bare cubic TaN(100), distorted, Si atom (bonded to 2 H and 2 N, and to N of the surface) of intact adsorbed SiH2(NHtBu)2, coverage 0.65 per nm²
functional: r²SCAN+rVV10
remark: the thin slab distorts; the surface is metastable, as it has a lower form
shortest Si–H bond: 1.63 Å
largest bond length d(Si–H): 1.65 Å
shortest Si–N bond: 1.80 Å
largest bond length d(Si–N): 1.81 Å
interatomic distance of the Si-N bond (adsorbate to substrate): 1.73 Å
vertical position with respect to the top non-H surface atom prior to adsorption: 1.2 Å

Si0.5Ge0.5(100), with OH on each dimer's Si and H on its Ge, on alternate sides of the row, Si atom (in SiH3; bonded to 3 H, and to O of the surface) of the adsorbed product of the step O-H* + SiH3(NiPr2) → O-SiH3* + HNiPr2, coverage 0.82 per nm²
functional: r²SCAN+rVV10
remark: one random arrangement of the alloy; the product may have lower forms
shortest Si–H bond: 1.48 Å
largest bond length d(Si–H): 1.49 Å
interatomic distance of the Si-O bond (adsorbate to substrate): 1.64 Å
vertical position with respect to the top non-H surface atom prior to adsorption: 0.9 Å

OH-terminated amorphous HfO2 (6.7 OH nm⁻²), Si atom (bonded to 3 H and N) of intact adsorbed SiH3(NMe2), adsorbate coverage of 0.84 per nm²
functional: r²SCAN+rVV10
remark: one small patch, and a learned potential made the glass
shortest Si–H bond: 1.48 Å
largest bond length d(Si–H): 1.49 Å
interatomic distance between bonded Si and N atoms: 1.79 Å
vertical position with respect to the top non-H surface atom prior to adsorption: -0.3 Å